DFT results

## Mg2IrAu (space group Fm-3m), 197Au Mössbauer spectrum
r²SCAN results
Au Mössbauer ΔE$_Q$: 0.00 mm/s

## AuInSn (space group F$\bar{4}$3m), Mössbauer hyperfine parameters of 197Au
r²SCAN results
Au Mössbauer ΔE$_Q$: 0.00 mm/s